Simulation summary

Crystal & Symmetry & System & Theory & Remark & Isotropic ²⁷Al HFCC [MHz] & b(²⁷Al) = (A$_∥$ − A$_{iso}$)/2 [MHz] \\
\hline
wurtzite AlN & P6$_3$mc, No. 186 & Mg$_{Al}$-Ge$_{Al}$ associate, charge -1, spin 1/2, about C1 symmetry, nucleus: Al with 4 N at 1.86 to 1.91 Å, 3.15 Å from the atom with the most spin & PBEsol on HSE06 geometries & this charge is never the stable one; rough, as it's sensitive to the k-mesh; the isotropic part lacks core polarization & 15.7 & 1.05 \\